First-principles data

When tetragonal ZnGa2Se4(100) with a fcc Ac(100) overlayer is calculated with r2SCAN+rVV10 (remark: this method failed a lab check: work of separation), the work of separation W_sep is 2.03 J/m2.

We ran r2SCAN+rVV10 on hexagonal Al5C3N(0001) with an α-Mg3Sb2(0001) overlayer and found that its work of separation W_sep is 0.828 J/m2, its minimum interfacial distance is 2.30 Å and its interface dipole barrier is -0.265 eV.

When M-LiTa3O8(110) with a fcc Ag(110) overlayer is calculated with r2SCAN+rVV10 (remark: this method failed a lab check: work of separation), the work of separation W_sep is 0.578 J/m2.

We ran r2SCAN+rVV10 on hexagonal Ru(0001) with an anti-ThCr2Si2-type La2BiO2(103) overlayer and found that its work of separation W_sep is 2.12 J/m2, its minimum interfacial distance is 2.15 Å and its contact potential difference Φ(La2BiO2) − Φ(Ru) is -1.67 eV.

We ran r2SCAN+rVV10 on P63/mmc Ti3Al(0001) on Im-3m W(111), fit 4 and found that its work of separation W_sep is 4.91 J/m2, its minimum interfacial distance is 2.46 Å and its contact potential difference Φ(Ti3Al) − Φ(W) is -0.0360 eV.

When zircon-type GdVO4(110) with a cubic Li2S(111) overlayer is calculated with r2SCAN+rVV10, the work of separation W_sep is 0.429 J/m2, the minimum interfacial distance is 1.92 Å and the interface dipole barrier is -0.632 eV.

When cubic ScN(100) with a cubic Cu3Au(100) overlayer is calculated with r2SCAN+rVV10 (remark: this method failed a lab check: work of separation), the work of separation W_sep is 1.87 J/m2.

We ran r2SCAN+rVV10 on trirutile ZnSb2O6(100) with a WC-type MoP(10-10) overlayer (remark: this method failed a lab check: work of separation) and found that its work of separation W_sep is 1.50 J/m2.

We ran r2SCAN+rVV10 on Fm-3m YSb(100) on Im-3m V(100) and found that its work of separation W_sep is 2.72 J/m2, its minimum interfacial distance is 2.84 Å and its contact potential difference Φ(YSb) − Φ(V) is 0.258 eV.

We ran r2SCAN+rVV10 on I4/mcm Ta5Si3(101) on P63/mmc K3P(10-10) (remark: this method failed a lab check: work of separation) and found that its work of separation W_sep is 1.37 J/m2.

When RuAl(110) in contact with AlF3(01−12) is calculated with r2SCAN+rVV10 (remark: this method failed a lab check: a work of adhesion's change between two substrates), the work of separation W_sep is 0.420 J/m2, the work of adhesion Wad (at most 2γ_metal) is 0.417 J/m2 and the Young's contact angle is 148 deg.

When TiO2(101) (P42/mnm) with a monoclinic Te2O5(001) overlayer is calculated with r2SCAN+rVV10, the work of separation W_sep is 1.40 J/m2, the minimum interfacial distance is 1.89 Å and the interface dipole barrier is 0.422 eV.

We ran r2SCAN+rVV10 on C2/m As2Te3(001) on Pm-3m CsCl(110) and found that its work of separation W_sep is 0.218 J/m2, its minimum interfacial distance is 3.30 Å and its interface dipole barrier is 0.461 eV.

When monoclinic Ga2S3(010) with a WC-type ZrTe(10-10) overlayer is calculated with r2SCAN+rVV10 (remark: this method failed a lab check: work of separation), the work of separation W_sep is 0.231 J/m2.

We ran r2SCAN+rVV10 on hexagonal YCuO2(11-22) with a h-YInO3(10-10) overlayer and found that its work of separation W_sep is 1.93 J/m2, its minimum interfacial distance is 2.12 Å and its interface dipole barrier is -1.27 eV.

We ran r2SCAN+rVV10 on orthorhombic Sb2S3(100) with a tetragonal CdZnTe2(100) [zincblende (110)] overlayer and found that its work of separation W_sep is 0.208 J/m2, its minimum interfacial distance is 2.78 Å and its interface dipole barrier is 0.227 eV.